Simulation summary

Crystal	Symmetry	Case	Functional	Result
TlInGaPb3	P4/nmm	-	DFT (r2SCAN)	formation enthalpy 0.03 eV per atom
AlGe2Si2As	P3m1	-	r2SCAN+rVV10	mean atomic volume 21.8 Å3/atom
In2SnTa2O6	C2/m	-	hybrid DFT (HSE06)	mean atomic volume 16.6 Å3/atom
MgGeN2	Pmc2_1	temperature: 300	hybrid DFT (HSE06)	lattice contribution to the thermal conductivity at 300 K, maximum over all directions (Boltzmann transport, HSE06) 112.17 W/m·K; average isotopically pure lattice thermal conductivity at 300 K (BTE, HSE06) 95.57 W/m·K; HSE06-BTE ratio of four-phonon to total scattering for heat-conducting modes at T = 300 K 2.0 %; cutoff MFP giving half of the total lattice thermal conductivity at 300 K by the BTE with the HSE06 hybrid functional 270.8 nm; κL along a at 300 K (HSE06, BTE) 112.17 W/m·K; lattice thermal conductivity κb at 300 K from HSE06 BTE calculations 60.31 W/m·K
LiMnCuAl	F-43m	(100) surface	DFT (r2SCAN)	surface energy σ 1.49 J/m^2
Ca2V2O7	P-1	-	Boltzmann equation in r2SCAN	Wigner coherence term as a fraction of the total lattice thermal conductivity at 300 K (r2SCAN, Boltzmann transport) 23.31 %; ratio of κL in the most conductive direction to that in the least conductive at 300 K (Boltzmann transport, r²SCAN) 1.57; r2SCAN BTE phonon thermal conductivity κph in the direction of poorest heat conduction at 300 K 2.01 W/m·K; average phonon linewidth-to-frequency ratio at 300 K from the Boltzmann transport equation with r2SCAN 3.35 %; κl,avg at T = 300 K (r²SCAN) 2.45 W/m·K
Li3BC2	C2/m	-	DFT (r2SCAN)	minimum plasma frequency over polarization directions 2.43 eV; second-highest principal plasma energy divided by the highest 0.93; solar absorptance of a flat surface 37 %; daylight transmittance at a film thickness of 10 nm 80 %; plasmonic quality factor −ε1/ε2 at 633 nm 2.52; reflectivity R(λ = 633 nm) 61 %
LiAlSiTe4	Pm	-	hybrid DFT (HSE06)	theoretical smallest direct band-gap energy Eg,dir 0.75 eV
NaMnTe2	P-3m1	-	DFT (r2SCAN)	formation enthalpy -0.72 eV per atom
Rb3ReO5	P2_1/c	-	r2SCAN0	formation enthalpy -1.84 eV per atom
Li3Ti4NiPt3In3Sn	Cm	-	r2SCAN+rVV10	formation enthalpy -0.68 eV per atom
ordered Hf0.5Zr0.5B2	P6/mmm	-	G₀W₀@r2SCAN	single-shot GW inelastic MFP of excited electrons at 5 eV 3.2 nm
YSc6Se8	Fm-3m	-	DFT (PBEsol)	total magnetic moment per atom 0.00 μB per atom
Li5Sn2Bi	P4/nmm	wavelength: 1550, thickness: 10	DFT (r2SCAN)	minimum plasma frequency over polarization directions 1.25 eV; second-highest principal plasma energy divided by the highest 1; reflectivity R(λ = 1550 nm) 74 %; plasmonic quality factor −ε1/ε2 at 1550 nm 0.94; L* colour parameter 82; CIELAB a* 1
CuCrS2	P2_1/m	double counting: following, bands: r2scan, kelvin: 600, wavelength: 633	r2SCAN+DMFT at 600 K with no U on the anions	reflectivity at 633 nm (DMFT) 38 %; DMFT-calculated linear absorption coefficient for 633 nm light 29.3 per μm; DMFT absorption onset (α = 5 μm⁻¹) in the insulating state 1.0 eV; solar-weighted absorptance of the 200-nm-thick insulator film from dynamical mean-field theory 85 %
Ba3CaMg5Bi6(401) slab	Cm	-	DFT (r2SCAN)	surface energy σ 0.45 J/m^2